Calculated properties

Calculations on the reaction O-H* + Mn(iPr-amd)2 → O-Mn(iPr-amd)* + HiPr-amd (Mn(iPr-amd)2 = bis(N,N'-diisopropylacetamidinato)manganese) at a full inhibitor layer of (dimethylamino)trimethylsilane (bound by SiMe3(NMe2) + H* → SiC3H9* + C2H7N; 2.8 per nm²) on a-SiO<sub>2</sub> slab with 4.1 surface OH per nm² (surface cell area 1.45 nm²) with rev-vdW-DF2//r²SCAN+rVV10 (remark: not checked against measurements; a higher saddle may lie on the way; one patch of a glass that a learned potential made; the slab has a lower form) yield an E<sub>TS</sub> − E(separated reactants) of 2.58 eV and an activation barrier relative to the adsorbed state of 3.34 eV. With optB88-vdW//r²SCAN+rVV10, we obtain for the reaction Al(iBu)3 → Al(iBu)2* + iBu* (Al(iBu)3 = triisobutylaluminium) at a full inhibitor layer of butanethiol (bound by BuSH → C4H9S* + ½ H2; 5.9 per nm²), less one molecule per cell, on clean molybdenum (110) surface (surface cell area 1.54 nm²) (remark: not checked against measurements; a surface atom is drawn up, over an unknown barrier; from a constrained structure, not a true saddle) an E<sub>TS</sub> − E(separated reactants) of 5.03 eV, an activation barrier relative to the adsorbed state of 6.02 eV and a shift of the transition-state energy by the inhibitor, inhibited less uninhibited surface, each at its best site of 7.56 eV. Calculations on the reaction MoCl5 → MoCl5* (between the inhibitors) at a full inhibitor layer of 1-octanethiol (bound by OctSH → C8H17S* + ½ H2; 6.1 per nm²), less one molecule per cell, on clean tungsten (110) surface (surface cell area 1.48 nm²) with r²SCAN+rVV10 (remark: not checked against measurements; the inhibitors move aside, over an unknown barrier; the top may be a constrained point on the way into the layer) yield an E<sub>TS</sub> − E(separated reactants) of -0.85 eV. With rev-vdW-DF2//r²SCAN+rVV10, we obtain for the reaction HfCp(OMe)3 → Hf(C5H5)(OMe)2* + OMe* (HfCp(OMe)3 = (cyclopentadienyl)trimethoxohafnium) at a full inhibitor layer of aniline (bound by aniline → C6H6N* + ½ H2; 5.4 per nm²) on clean copper (111) surface (surface cell area 1.48 nm²) (remark: not checked against measurements; a structure isn't fully relaxed; a surface atom is drawn up, over an unknown barrier; from a constrained structure, not a true saddle) an E<sub>TS</sub> − E(separated reactants) of 2.67 eV, an activation barrier relative to the adsorbed state of 3.13 eV and a shift of the transition-state energy by the inhibitor, inhibited less uninhibited surface, each at its best site of 2.84 eV. Calculations on the reaction [C8H17O3P]H* + MoO2Cl2 → [C8H17O3P]MoOCl2(OH)* at a full inhibitor layer of octylphosphonic acid (bound by OctPO3H2 → PC8H18O3* + ½ H2; 5.0 per nm²), less one molecule per cell, on pristine (100) surface of TiN (surface cell area 1.78 nm²) with rev-vdW-DF2//r²SCAN+rVV10 (remark: not checked against measurements; a higher saddle may lie on the way; its electronic state is in doubt; the top may be a constrained point on the way into the layer) yield an E<sub>TS</sub> − E(separated reactants) of 0.19 eV. With rev-vdW-DF2//r²SCAN+rVV10, we obtain for the reaction O-H* + MoCl5 → O-MoCl4* + HCl at a full inhibitor layer of bis(dimethylamino)dimethylsilane (bound by SiMe2(NMe2)2 + H* → SiC4H12N* + C2H7N; 2.0 per nm²), less one molecule per cell, on a-MoO<sub>3</sub> surface (4.1 OH nm⁻²) representing the native oxide of molybdenum (surface cell area 1.46 nm²) (remark: not checked against measurements; one patch of a glass that a learned potential made; the reference layer relaxed to a lower form; the top may be a constrained point on the way into the layer) an E<sub>TS</sub> − E(separated reactants) of -0.83 eV and a shift of the transition-state energy by the inhibitor, inhibited less uninhibited surface, each at its best site of -0.61 eV. With rev-vdW-DF2//r²SCAN+rVV10, we obtain for the reaction C3H9OSi* + H2 → C3H10OSi + H* at a full inhibitor layer of (dimethylamino)trimethylsilane (bound by SiMe3(NMe2) + H* → SiC3H9* + C2H7N; 2.8 per nm²) on (0001) surface of wurtzite CoO bearing 5.7 bridging OH groups per square nanometre, representing cobalt native oxide (surface cell area 1.40 nm²) (remark: r2SCAN+rVV10 missed its lab check on layers' densities and losses; this method nearly closes the oxide's gap) an E<sub>TS</sub> − E(separated reactants) of 0.55 eV, a highest energy barrier from a minimum lying on the path itself of 0.36 eV, a reaction energy to the adsorbed products, relative to the separated reactants of 0.40 eV, a ΔE<sub>rxn</sub> (separated reactants → separated products) of 1.26 eV and a reaction energy for desorption of the gaseous product of 0.86 eV. With rev-vdW-DF2//r²SCAN+rVV10, we obtain for the reaction O-H* + Hf(NMe2)4 → O-Hf(NMe2)3* + HNMe2 (Hf(NMe2)4 = tetrakis(dimethylamido)hafnium) at a full inhibitor layer of dichlorodimethylsilane (bound by SiMe2Cl2 + H* → SiC2H6Cl* + HCl; 3.3 per nm²), less one molecule per cell, on a-HfO<sub>2</sub> slab with 6.7 surface OH per nm² (surface cell area 1.19 nm²) (remark: not checked against measurements; one patch of a glass that a learned potential made; the top may be a constrained point on the way into the layer) an E<sub>TS</sub> − E(separated reactants) of -0.06 eV, an activation barrier relative to the adsorbed state of 0.54 eV and a shift of the transition-state energy by the inhibitor, inhibited less uninhibited surface, each at its best site of 1.61 eV. Calculations on the reaction [C5H7O2]* + HfCp2Me2 → Me* + [C5H7O2]Hf(C5H5)2Me* (HfCp2Me2 = bis(cyclopentadienyl)dimethylhafnium) at a full inhibitor layer of acetylacetone (enol) (bound by Hacac → C5H7O2* + ½ H2; 2.5 per nm²), less one molecule per cell, on clean ruthenium (0001) surface (surface cell area 1.57 nm²) with r²SCAN+rVV10 (remark: not checked against measurements; from a constrained structure, not a true saddle) yield an E<sub>TS</sub> − E(separated reactants) of -0.34 eV and an activation barrier relative to the adsorbed state of 0.81 eV. With optB88-vdW//r²SCAN+rVV10, we obtain for the reaction [C2H3O2]* + MoO2Cl2 → Cl* + [C2H3O2]MoO2Cl* at a full inhibitor layer of acetic acid (bound by AcOH → C2H3O2* + ½ H2; 5.2 per nm²) on bare cubic TaN(100), distorted (1.54 nm² cell) (remark: not checked against measurements; an unconfirmed saddle; the ideal slab's distortion is peculiar to this cell) an E<sub>TS</sub> − E(separated reactants) of 0.03 eV. Calculations on the reaction Ru(tmm)(CO)3 → Ru(tmm)(CO)2* + CO* (Ru(tmm)(CO)3 = tricarbonyl(trimethylenemethane)ruthenium) at a full inhibitor layer of 3-hexyne (bound by hexyne → C6H9* + ½ H2; 3.0 per nm²), less one molecule per cell, on bare Pt(111) (1.67 nm² cell) with rev-vdW-DF2//r²SCAN+rVV10 (remark: not checked against measurements; the top may be a constrained point on the way into the layer) yield an E<sub>TS</sub> − E(separated reactants) of -0.04 eV and a shift of the transition-state energy by the inhibitor, inhibited less uninhibited surface, each at its best site of 2.96 eV. With rev-vdW-DF2//r²SCAN+rVV10, we obtain for the reaction MoO2Cl2 → MoO2Cl* + Cl* at a full inhibitor layer of aniline (bound by aniline → C6H6N* + ½ H2; 4.3 per nm²) on pristine (110) surface of NiAl (surface cell area 0.92 nm²) (remark: not checked against measurements; from a constrained structure, not a true saddle; the inhibitors move aside, over an unknown barrier; the top may be a constrained point on the way into the layer) an E<sub>TS</sub> − E(separated reactants) of 1.31 eV and a shift of the transition-state energy by the inhibitor, inhibited less uninhibited surface, each at its best site of 3.49 eV.